Calculated properties

compound & space group & case & method & remark & result & measured \\
\hline
trigonal Pt$_{2}$NbSe$_{6}$ & P$\bar{3}$m1 & substitutional Bi impurity at the Pt site ($\mathrm{Bi_{Pt}}$), 25% Bi & rev-vdW-DF2 & doubtful & unit-cell parameter c 17.00 angstrom & - \\
AuBr & P42/ncm & sheet, 1 layer & rev-vdW-DF2 & - & E$_{vac}$ − E$_{CBM}$ 3.72 eV & - \\
wolframite-type ScTaO4 & P2/c & (001) surface, 10.2 Å film & GGA-PBE & - & E$_{vac}$ − E$_{CBM}$ 3.25 eV & - \\
trigonal MoSiC$_{2}$ & P3m1 & - & r²SCAN & - & heat of formation 0.21 eV per atom & - \\
hexagonal PtMg$_{2}$Si & P6$_{3}$/mmc & - & LDA & - & electronic DOS in a window of about ±0.2 eV centered on the Fermi energy 0.239 states/eV per atom & - \\
monoclinic GaIn$_{3}$N$_{4}$ & Pm & - & GFN1-xTB (tight binding) & - & volume per atom 16.1 Å3/atom & - \\
zincblende AlAs & - & (110)-oriented surface, 6.0 Å film & vdW-DF & - & E$_{surf}$ 0.83 J/m^2 & - \\
monoclinic ZnMg$_{2}$O$_{3}$ & P2/m & substitutional Au impurity at the Zn site ($\mathrm{Au_{Zn}}$), 1 in 8 & GGA-PBEsol & - & total spin magnetic moment of the cell 1 μB; maximum local spin moment 0.406 μB & - \\
W3S4Se2 & Cm & sheet, 2 layers & MACE-MPA-0+D3(BJ) (machine-learned potential) & - & cleavage energy 0.52 J/m^2 & - \\
cubic MnS$_{2}$ & Fd$\bar{3}$m & (001)-oriented surface, 4.7 Å film & GGA-PBEsol & - & mean NN distance 2.151 angstrom; film thickness measured between the outermost atomic centers 2.831 angstrom; shortest interatomic distance 2.124 angstrom & - \\
orthorhombic Ta$_{5}$Ge$_{3}$ & Fmmm & neutral Ta vacancy ($\mathrm{V_{Ta}}$) (4-fold site), 32-atom cell, Ta-rich & GGA-PBEsol & - & energy of formation 1.65 eV & - \\
anatase-type ZrO$_{2}$ & - & (110)-oriented surface, 5.6 Å film & LDA & - & E$_{vac}$ − E$_{CBM}$ 2.97 eV & ZrO2 (phase not stated): electron affinity 2.07 eV \\